Calculations on K₂TiF₅ (#71) with DFT (PBEsol) yield a D(E) averaged from about 0.2 eV below to about 0.2 eV above E_F of 0.327 states/eV per atom, a spin polarization around the Fermi energy of 100 %, a Voigt–Reuss–Hill shear modulus of 18.25 GPa, a Hill Young's modulus E_H of 47.52 GPa, a highest spin magnetic moment among all atomic sites of 0.760 Bohr magnetons and an isotropic Poisson ratio (VRH) of 0.302. Calculations on a (100) slab of Pt₂CuZn (#139) (t_film = 4.0 Å) with DFT (PBEsol) yield a D(E) averaged from about 0.2 eV below to about 0.2 eV above E_F of 0.644 states/eV per atom. With HSE06 hybrid DFT, we obtain for HfZrC (#156) a D(E) averaged from about 0.2 eV below to about 0.2 eV above E_F of 0.456 states/eV per atom and a Fermi-surface average of v_F of 4.219 10⁵ m/s. Calculations on a (112̄0) slab of Hf₂ZrNbN₄ (#187) (t_film = 6.2 Å) with DFT (PBEsol) yield a D(E) averaged from about 0.2 eV below to about 0.2 eV above E_F of 0.523 states/eV per atom. With r2SCAN+SOC, we obtain for Ba₄Au₃ (#2) a D(E) averaged from about 0.2 eV below to about 0.2 eV above E_F of 0.711 states/eV per atom. Calculations on the (110) surface of AgZn4 (Immm) (9.2 Å film) with DFT (PBEsol) yield a D(E) averaged from about 0.2 eV below to about 0.2 eV above E_F of 0.298 states/eV per atom. With DFT-LDA, we obtain for a (001) slab of MoGe₂O₆ (#15) (t_film = 10.6 Å) (remark: doubtful: the run may have ended in a false, metastable or unconverged electronic or spin state) a D(E) averaged from about 0.2 eV below to about 0.2 eV above E_F of 0.567 states/eV per atom and a highest spin magnetic moment among all atomic sites of 0.000 Bohr magnetons. Calculations on a freestanding sheet of NbPtS₂Se₂ (#6) (1L) with HSE06+D3(BJ) yield a D(E) averaged from about 0.2 eV below to about 0.2 eV above E_F of 0.416 states/eV per atom. Calculations on a (110) slab of VAgAl₂ (#123) (t_film = 3.9 Å) with DFT (PBEsol) yield a D(E) averaged from about 0.2 eV below to about 0.2 eV above E_F of 0.435 states/eV per atom. Calculations on a (100) slab of UCuAs₂ (#129) (t_film = 3.9 Å) with DFT (PBEsol) yield a D(E) averaged from about 0.2 eV below to about 0.2 eV above E_F of 1.757 states/eV per atom, a spin polarization around the Fermi energy of 89.37 % and a highest spin magnetic moment among all atomic sites of 1.145 Bohr magnetons. With r2SCAN+D3(BJ)-ATM, we obtain for the (11-20) surface of Ba2MgSn6 (P-3m1) (6.9 Å film) a D(E) averaged from about 0.2 eV below to about 0.2 eV above E_F of 0.519 states/eV per atom. With HISS, we obtain for a (112̄0) slab of Gd₂Tl (#194) (t_film = 5.4 Å) a D(E) averaged from about 0.2 eV below to about 0.2 eV above E_F of 0.547 states/eV per atom and a spin polarization around the Fermi energy of -2.04 %. Calculations on Ba3Zn4Ge2 (C2/m) with SOGGA yield a D(E) averaged from about 0.2 eV below to about 0.2 eV above E_F of 0.619 states/eV per atom. With r2SCAN meta-GGA, we obtain for a (100) slab of Ru₄NiSi₅ (#12) (t_film = 17.6 Å) a D(E) averaged from about 0.2 eV below to about 0.2 eV above E_F of 0.432 states/eV per atom. Calculations on a (001) slab of SrCa₃Rh (#2) (t_film = 21.1 Å) with HSE06 hybrid DFT yield a D(E) averaged from about 0.2 eV below to about 0.2 eV above E_F of 0.552 states/eV per atom. Calculations on a (110) slab of ordered Ta₁.₅Nb₀.₅Mo (#123) (t_film = 6.8 Å) with r2SCAN+SOC (remark: doubtful) yield a D(E) averaged from about 0.2 eV below to about 0.2 eV above E_F of 0.990 states/eV per atom.